Computed values

Crystal	Space group	Case	experiment	Functional	Result
RbBr3	R-3m	-	RbBr3 (Pnma): formation enthalpy = -100 kcal/mol, or -1.084 eV/atom (298 K)	r2SCAN+rVV10	ΔEf -1.03 eV/atom
PdCu₂Al₆	P6̄2m	-	-	r²SCAN	crystal density 4.99 g/cc; E_hull (compound itself excluded from the hull) 106 meV atom⁻¹; cohesive energy 3.97 eV/atom; DOS at the Fermi level 0.40 per eV per atom
K₃PtH₆	I4/mmm	-	-	r²SCAN	volume per atom 15.6 Å³ per atom
Ba₈Hf₇TiO₂₄	P4mm	-	-	r²SCAN	volume per atom 14.4 Å³ per atom
Lu3Pd3Bi2As	P-62m	-	-	PBEsol, quasi-harmonic to first order	αL (directional mean, 300 K, PBEsol) 18.1 ppm/°C; average Grüneisen parameter at 300 K (PBEsol) 2.70; PBEsol thermal pressure coefficient at 300 K 5.32 MPa/K
Li₂CuAlSb₂	P4̄m2	-	-	HSE	E_hull (compound itself excluded from the hull) 32 meV atom⁻¹
Ba₃PbS	Pnma	temperature: 300	-	Boltzmann equation in PET-MAD, on a structure that the potential relaxed and DFT didn't	isotropic average of the lattice thermal conductivity κl at 300 K from MLP-based BTE calculations 0.68 W m-1 K-1; κL along the highest-κL direction (BTE, MLIP, 300 K) 0.80 W m-1 K-1; Boltzmann-transport lattice thermal conductivity κl along the poorest-conducting direction at 300 K from a machine-learned force field 0.58 W m-1 K-1; ratio of maximum to minimum directional lattice thermal conductivity at 300 K from the Boltzmann transport equation with a machine learning interatomic potential 1.39; average isotopically pure lattice thermal conductivity at 300 K (BTE, machine-learning potential) 0.69 W m-1 K-1; mean frequency-normalised phonon linewidth at 300 K from MLIP-based Boltzmann transport 2.2 %
BaSbO₃	Fm3̄m	-	-	r2SCAN+rVV10	crystal density 6.74 g/cc; E_hull (compound itself excluded from the hull) 38 meV atom⁻¹; cohesive energy 4.99 eV/atom